Computed values

1. Ca4Hg3Sb [I4/mmm, #139]: r2SCAN meta-GGA rigidity modulus 23 GPa, Young's modulus 59 GPa
2. NaGdSe2(10-14) surface [R-3m, #166]: r2SCAN meta-GGA valence band maximum below the vacuum level 5.27 eV
3. (SF6)7(AsF6) [Im-3m, #229]: rev-vdW-DF2 crystal density 2.44 g/cm^3, signed distance to the hull of all other phases (positive above) 16 meV atom⁻¹, D(EF) 0.41 per eV per atom
4. CrNi5 [Cmmm, #65]: r²SCAN+rVV10 bulk modulus B0 207 GPa
5. Mg7NiSc16O32 [P-43m]: r²SCAN0 (remark: the magnetic order is undecided) largest atomic magnetic moment 1.76 μB, net magnetization 0.04 T
6. Li16Fe8AlB7O32 [C2, #5]: HSE06 hybrid DFT frequency of the lowest Γ-point optical mode 107 1/cm, highest zone-centre vibrational wavenumber excluding the longitudinal-optical (LO) shift 1036 1/cm
7. Zr5Al3N [P63/mcm, #193], F interstitial: r2SCAN meta-GGA (remark: with a doubt in its output) binding energy of an extra fluorine atom to the host lattice 3.17 eV
8. Mg4ZnO5 [C2/m]: HSE06+D3 calculated smallest direct gap 6.12 eV, crystal density 4.45 g/cm^3, signed distance to the hull of all other phases (positive above) 14 meV atom⁻¹
9. Ge3TeS2 [C2/m, #12]: r²SCAN+rVV10 bulk modulus B0 29 GPa
10. tetragonal zircon bismuth vanadium tetraoxide: r2SCAN meta-GGA (remark: no self-trapped carrier was found) hole self-trapping energy 0.00 eV
11. wurtzite zinc monoxide(10-10) surface [P63mc, #186]: r2SCAN meta-GGA H2 adsorption energy ΔE_ads in the molecular state from r2SCAN -0.14 eV
12. OsPdAl2 [P4/mmm, #123]: r2SCAN meta-GGA crystal density 10.54 g/cm^3, signed distance to the hull of all other phases (positive above) -11 meV atom⁻¹, cohesion energy 5.60 eV/atom, D(EF) 0.24 per eV per atom
13. LiHoGe [P-62m], (11-21) surface: r2SCAN meta-GGA surface energy 1.20 J m⁻²
14. In4As3P [Pmm2], interstitial Co: r²SCAN+rVV10 (remark: may include the filling of a band) binding energy of an extra cobalt atom to the host lattice -2.40 eV
15. Lu6Co2In [Immm, #71]: r2SCAN meta-GGA bulk modulus B0 63 GPa
16. Cd7Zn8GeSe8S8 [P1, #1]: r2SCAN meta-GGA cell volume per atom 23.9 Å3/atom
17. PtSnTe(201) surface [P213, #198]: r2SCAN meta-GGA surface energy 0.82 J m⁻²
18. Mg2ZnTe3 [Cc, #9]: r²SCAN+rVV10 formation energy -0.85 eV/atom
19. LaSiBO5 stillwellite [P31, #144]: r²SCAN (on a learned potential's structures, which DFT didn't relax again where its forces were small, with any size correction from that potential's own relaxations) interstitial Cu migration barrier along the lowest-energy path 1.071 eV
20. V2Ru(102) surface [I4/mmm, #139]: r2SCAN meta-GGA surface energy 3.15 J m⁻²
21. Ni [Fm-3m]: r²SCAN, from the Fermi surface average Drude plasma frequency 7.81 eV [lab value: plasma energy 4.9 eV]
22. Ca3Si2P4(10-1) surface [P21/c, #14]: r2SCAN meta-GGA semilocal EA 3.11 eV, semilocal ionization energy 4.25 eV
23. Ta2WGa2 [P4/mbm, #127]: r2SCAN meta-GGA cell volume per atom 15.9 Å3/atom
24. Tl4Si5O12 [C2/c, #15]: PBE0 calculated band gap Eg 4.84 eV